First-principles data

According to DFT (PBEsol), a slab model of the (10-10) surface of ScZr8 (film thickness ca. 7 Å, Miller–Bravais indices {11-20} in the hexagonal parent, Ta substitution at the outermost Zr positions) has a mean nearest-neighbor separation of 2.857 Å, a distance between the outermost atomic planes of 4.628 Å and a substituent–host nearest-neighbor distance in the film of 2.748 Å.

At the DFT (r2SCAN) level, the (110) surface of HfNbIn [I4mm] (17.5 Å thick film) shows a mean nearest-neighbor separation of 2.911 Å, a slab thickness d between the centres of the outermost atoms of 15.80 Å and a closest atom–atom distance of 2.820 Å.